- amorphous phase of ZnSnO3, one H2O molecule, at the minimum-energy site of one simulation cell, centre 1.4 Å from the closest atom of the guest-free glass, closest contact H···O = 1.35 Å: rev-vdW-DF2 on r2SCAN+rVV10 geometries (remark: not checked against measurements; a learned potential made the glass; bonds of the glass change; for the intact gas, which may also react with the glass; the energy may include a settling of the glass) solution energy (relative to the free gas, negative if bound) -0.17 eV
- hexagonal Zr (#194), substitutional chromium: DFT (r2SCAN) (remark: not checked against measurements) E_sol(Cr) vs. bulk Cr 0.80 eV
- extra iridium atom in amorphous hydrogenated silicon carbide (a-SiC:H) with H content of 42%, charge state q = -1, electron chemical potential at midgap, average over the cells' most stable sites: DFT (r2SCAN) (remark: not checked against measurements; the glass is a bond-switching model) incorporation energy with respect to bulk Ir 0.58 eV, dissolution energy with respect to a free Ir atom -6.53 eV
- an extra K atom in amorphous W50Si20N30, relaxed from the largest voids, mean over sites: PBEsol on r2SCAN geometries (remark: not checked against measurements; a learned potential made the glass) incorporation energy with respect to bulk K 2.69 eV
- orthorhombic TiSi2 (#63), lanthanum incorporated on the titanium sublattice: RPBE on r2SCAN geometries (remark: not checked against measurements) La impurity formation energy, referenced to bulk La and bulk Ti 2.96 eV
- a-SiO2 with one OH per six Si and one extra Ag atom, charge state q = -1, electron chemical potential at midgap, average over the cells' most stable sites: HSE06 on r2SCAN geometries (remark: not checked against measurements; the glass is a bond-switching model) dissolution energy with respect to a free Ag atom 1.53 eV
- cubic AuAl2 (#225), niobium incorporated on the gold sublattice, element-rich limits at μi = μi(pure element) or where a vacancy formation energy reaches zero, other compounds neglected: DFT (r2SCAN) (remark: not checked against measurements) solution energy of Nb under Au-rich conditions, relative to bulk Nb 3.94 eV, solution energy of Nb under Al-rich conditions, relative to bulk Nb 2.48 eV
- amorphous phase of GeS2, one CO2 molecule, at the minimum-energy site of one simulation cell, centre 2.67 Å from the closest atom of the guest-free glass, closest contact O···Ge = 2.52 Å: r2SCAN on r2SCAN+rVV10 geometries (remark: not checked against measurements; a learned potential made the glass) solution energy (relative to the free gas, negative if bound) -0.12 eV